Computed values

crystal, space group, system, functional, remark, result
(101)-oriented alpha-cristobalite SiO2 with 4.9 Q3 Si-OH surface sites per nm², -, "band of the Si-O stretch of OH bonded to Si (mixed with the motion of the slab's own bonds; the 3rd highest in wavenumber of 3 such; one mode per cell) at the reacting site after the step O-H* + Si(nPr)(OMe)3 → O-Si(nPr)(OMe)2* + MeOH, computational cell 1.6 nm² in area", PBEsol, not checked against measurements; the product may have lower forms, "infrared intensity I_⊥ (per cell, field perpendicular to the surface plane) 19 km/mol"
Hf(HN(CH3)2)(N(CH3)2)3(NH2) adsorbed on Hf/N-terminated HfN(100), -, -, optB88-vdW//rev-vdW-DF2, the same calculation in rev-vdW-DF2 missed its lab check; the program warned about an electronic state, "energy of formation from Hf(s), CH4(g), NH3(g) and H2(g) 0.49 eV"
glassy Ga2O3, -, "O atom (bonded to 3 Ga; to 4 Ga without the defect; 3.07 Å from the defect) at interstitial H (charge +1; as a hydroxyl; nearest metals Ga at 2.2 Å, Ga at 2.3 Å, Ga at 2.6 Å, Ga at 2.9 Å and Ga at 2.9 Å)", LAK on r2SCAN geometries, such values missed their lab check; a learned potential made the glass; includes a lasting rearrangement of the glass, C_Q(¹⁷O) 2.95 MHz
single Mo adatom on the W_0.75Ni_0.25 top layer of W(110), -, -, transition-state theory on r2SCAN+rVV10, "not checked against measurements; the added element's arrangement is assumed; the prefactor is assumed, and may be tenfold off", Γ_ex per path for adatom exchange with a surface atom at 25 °C 4.8e-15 s⁻¹; Γ_ex per path for adatom exchange with a surface atom at 100 °C 1.2e-09 s⁻¹; Γ_ex per path for adatom exchange with a surface atom at 250 °C 0.0017 s⁻¹; Γ_ex per path for adatom exchange with a surface atom at 400 °C 4.3 s⁻¹
"AlN(0001), with NH2 on three in four of the top Al atoms and NH3 on the rest", -, "reaction N-H* + Mo(C6H6)2 → N-Mo(C6H6)(C6H6·H)*, 1.00 nm² cell", HSE06-D3(BJ)//r2SCAN+rVV10, not checked against measurements; a structure isn't fully relaxed; the polar slab has an unscreened field, energy of the adsorbed products relative to the separated reactants 1.79 eV
gaseous MnI(CO)3, -, name: tricarbonyliodomanganese, r2SCAN-D4//ωB97X-D3(BJ), a ground state's spin is unsure, ΔE_el (quintet − singlet) 0.83 eV; electronic energy difference (triplet minus singlet) 0.69 eV
4L-MoSe2 in the AbA/CaC/BcB/CbC configuration, -, "stacking notation starts at the bottom, capitals mark anions", optB86b-vdW, not checked against measurements, "V_2 − V_1 (mean electrostatic potential at each layer's atoms, layers numbered from the bottom) 60.1 mV; V_3 − V_2 (mean electrostatic potential at each layer's atoms, layers numbered from the bottom) 50.9 mV; V_4 − V_3 (mean electrostatic potential at each layer's atoms, layers numbered from the bottom) -8.3 mV"
MoOI3* dissociation to MoOI2* + I* on Si/Mo(110) with 14.3 Si atoms/nm², -, slab area 1.12 × 10⁻¹⁴ cm² per cell, harmonic transition-state theory on r2SCAN+rVV10//rev-vdW-DF2, the same calculation in rev-vdW-DF2 missed its lab check on clean surfaces' barriers, log₁₀ of the forward rate constant k_f (s⁻¹) at 200 °C 6.7; log₁₀ of the forward rate constant k_f (s⁻¹) at 300 °C 7.7; log₁₀ of the forward rate constant k_f (s⁻¹) at 400 °C 8.3
periclase (magnesium oxide), -, Gd_Mg center, DD-RSH-CAM, this method missed its lab check on levels, 0–0 transition energy for hole capture starting from charge state 0 8.30 eV; lattice relaxation energy for hole capture by the 0 charge state 1.21 eV; mean phonon energy E_ph for capture of a hole by the 0 charge state 83 meV; lower bound to the Huang-Rhys S factor for hole capture at a centre in charge state 0 14.5; classical barrier for nonradiative hole capture in charge state 0 10.39 eV; peak photon energy emitted if hole capture by the 0 charge state is radiative 7.09 eV
gaseous SnS, -, name: tin monosulfide, ωB97M-V//ωB97X-D3(BJ), not checked against measurements, vertical ionization potential 9.36 eV; adiabatic ionization energy 9.08 eV; EA (vertical) 0.83 eV; EA (adiabatic) 0.96 eV; anion vertical detachment energy 1.03 eV
reaction Ru(C2H5)Cp(CO)2* → RuCp(CO)2* + C2H5* on Ru(0001) precovered with 10.1 O per nm², -, slab area 1.59 × 10⁻¹⁴ cm² per cell, optB88-vdW//rev-vdW-DF2, the same calculation in rev-vdW-DF2 missed its lab check on clean surfaces' barriers, energy barrier for the surface reaction from the adsorbed initial state 0.63 eV
CH2NH* on Si-terminated t-MoSi2(112), -, -, detailed balance with unit sticking on rev-vdW-DF2, this method missed its lab check on binding energies, log10 k_des (s⁻¹) at 200 °C -0.4; log10 k_des (s⁻¹) at 300 °C 2.7; log10 k_des (s⁻¹) at 400 °C 4.8
dissociation of adsorbed SiI3CH2CHCH2 into SiI2CH2CHCH2* and I* on Si-terminated CoSi2(111), -, -, RPBE//rev-vdW-DF2, "the reactant is unbound in this method, so this means little", energy barrier for the surface reaction from the adsorbed initial state 0.88 eV
InGaZnO4 quenched into the amorphous state at 3 K ps⁻¹, -, "In atom (bonded to 6 O; 3.78 Å from the defect) at interstitial H (charge -1; as H on metal; nearest metals In at 1.8 Å, Ga at 1.9 Å, Ga at 2.5 Å, Ga at 2.8 Å and In at 3.8 Å)", HSE06 on r2SCAN geometries, "such values missed their lab check, which had only other elements; a learned potential made the glass; usually not the lowest form at this charge; includes a lasting rearrangement of the glass", ¹¹⁵In nuclear quadrupole coupling constant (C_Q) -98 MHz
free-standing (111) slab of polar orthorhombic (Pca21) Hf0.5Zr0.5O2 with 5 cation layers, -, "polar axis c, Hf and Zr in alternate planes, at -1.5% biaxial strain, with 1 × (OH⁻ added on the positive face and H⁺ added on the negative face) per 44 Å² cell", r2SCAN+rVV10, not checked against measurements; sensitive to the arrangement of H; the k-mesh can miss a band edge, ionisation energy of the positively polarised face 6.61 eV; ionisation energy at the polarisation's negative face 6.20 eV; EA of the positively polarized surface 2.35 eV; electron affinity χ of the negatively poled surface 1.94 eV; computed band gap (counting any surface states) 4.26 eV
wurtzite BeO, P63mc, As on Be's site, HSE06, -, max. stable charge state q 3 e; q_min (lowest stable charge state) -5 e
the aqueous reaction Si(NH2)(OSiH3)2(NHSiH3) + H3PO4 → SiH3(NH2) + Si(NH2)(OSiH3)2(OP(O)(OH)2), -, "undissociated molecules at 1 mol/L in pure water, no explicit solvent", PBE0-D3(BJ)/SMD//B3LYP-D4, checked against only a few measurements, ΔG_rxn at 25 °C -40.6 kJ/mol
a Si dangling bond (backed by two C and one N) near the interface of nitrided SiO2 on 4H-SiC(11-20), -, "0.6 Å into the 4H-SiC from interface 1, total charge 0, reaction: Si-H + HF → Si-F + H2", r2SCAN+rVV10, one path at one site in one model; not checked against measurements, "E_a,fwd 1.20 eV"
amorphous indium gallium zinc oxide with an atomic ratio of In:Ga:Zn = 5:1:6, -, "In atom (bonded to 6 O; to 5 O without the defect; 3.35 Å from the defect) at an O vacancy (charge +2; the missing O was bonded to 2 In and 1 Zn; nearest metals Zn at 2.1 Å, In at 2.4 Å, In at 2.4 Å, Zn at 3.0 Å and In at 3.3 Å)", r2SCAN, "not checked against measurements; a learned potential made the glass; includes a lasting rearrangement of the glass; without the cell's charged background, about 0.2 eV higher per unit of positive charge; with the core hole its sign may differ", "initial-state In 1s core-level binding energy shift relative to the In average in the defect-free film 0.20 eV; In 1s BE shift (initial state only, same atom, defective minus pristine) -0.14 eV"
Ag(111) with 3.5 Br per nm² on its terrace, -, "etch step *AgBr + *Br → AgBr2(g) (the Ag is an adatom, and takes Br from the terrace), 1.15 nm² cell", r2SCAN+rVV10, not checked against measurements; another form of the site takes a further ligand with no barrier, activation energy 0.03 eV; energy barrier of the back reaction from the adsorbed products 0.08 eV
gas-phase dissociative ionization e⁻ + BH2(OMe) → BH(OMe)⁺ + H + 2 e⁻, -, -, ωB97M-V//ωB97X-D3(BJ), not checked against measurements, reaction threshold energy from thermochemistry at 0 K 10.69 eV
organosilicate glass (SiCOH) with one methyl group to each Si (modelled as Si22C22O33H66), -, "reaction Si-O + H2O → Si-OH + H-O of one molecule with one Si-O bond, at one 1.62 Å bond picked as typical, with the attacked Si bonded to 3 O and 1 C, and the leaving O to 2 Si at an angle of 168° to the bond", r2SCAN+rVV10, this method missed its lab check on reaction energies; the glass is a bond-switching model, energy of the product minus that of the free molecule plus the empty glass -0.18 eV
"ZrO2 (polar orthorhombic, Pca2_1) with Y on 6.25% of cation sites and O-site vacancies of which 1.56% of O sites are compensating and 1.56% uncompensated", -, "0 GPa, Zr30Y2O62 quasirandom supercell, single configuration", HSE06, not checked against measurements, "isotropic aggregate bulk modulus, (K_V + K_R)/2 201 GPa; arithmetic mean of the Voigt and Reuss shear moduli 97 GPa"
"one Al atom on free-standing monolayer h-BN with a 21.8° tilt boundary of pentagons and heptagons, with N-N bonds", -, -, RPBE on r2SCAN+rVV10 geometries, "not checked against measurements; a trap on the path costs more to leave; from below, a trap on the path costs more to leave; the highest hop lies on one face, not in the crossing", "permeation barrier through the sheet from the upper side, relative to the adsorption site where the atom lands 0.34 eV; crossing barrier from the lower face to the upper face, with the landed adatom as initial state 0.49 eV"